Computed values

HoCrO3 (space group Pnma), (001) surface; r2SCAN meta-GGA; surface energy per unit area: 1.88 J/m²